HSE06 gives MnIrCoSn (space group F-43m) a density of states within about 0.2 eV of the Fermi level of 0.319 states/eV per atom, a spin polarisation near the Fermi level of 8.93 %, a shear modulus (Hill average) of 69.99 GPa, a Young's modulus (Hill average) of 182.2 GPa, an elastic constant C11 of 203.6 GPa and an elastic constant C12 of 127.5 GPa.
r2SCAN predicts that ScIrSi3 (space group I4mm) (fixed YIrSi3 cell) has a density of states within about 0.2 eV of the Fermi level of 0.284 states/eV per atom.